InAlN2 (space group R3m), (11-20) surface, 5.0 Å film by MACE-MPA-0 (machine-learned potential) → specific surface energy 1.50 J m-2
MgZn3O4 (magnesium zinc oxide) (space group Amm2), (010) facet, 11.7-Å-thick slab by PBE+D3(BJ) (remark: doubtful: it includes the strain energy of another functional's geometry) → specific surface energy 3.16 J m-2